monoclinic calcium magnesium aluminum nitride CaMg2Al2N4 (Cm, no. 8) | r2SCAN meta-GGA | computed energy gap: 2.84 eV
monoclinic hafnium vanadium oxide HfVO4(100) (C2/m, no. 12), film thickness 6.0 Å | r2SCAN meta-GGA | computed energy gap: 1.06 eV